DFT results

4H-SiC, Ge-for-Si substitution next to a vanadium-for-Si substitution, 4H polytype, charge 0, spin 1/2, on the hexagonal site of Si and the quasi-cubic site of Si, about Cs symmetry, nucleus: Si with 4 C at 1.86 to 1.89 Å, 3.13 Å from the atom with the most spin, mean of 2 alike / DD-PBE0 on HSE06 geometries / net spin on the atom (in its Voronoi cell) 0.009 electrons
HfO2 (Pca21), Sr on Hf's site next to a vacancy of O, charge +1, spin 1/2, on the O site with 3 Hf at a mean 2.10 Å, about C1 symmetry, nucleus: Hf with 7 O at 2.07 to 2.23 Å, 2.07 Å from the atom with the most spin / HSE06 (remark: this charge is never the stable one; the electron may be partly the host's own) / net spin on the atom (in its Voronoi cell) -0.006 electrons / net d spin on the atom (in its PAW sphere) -0.006 electrons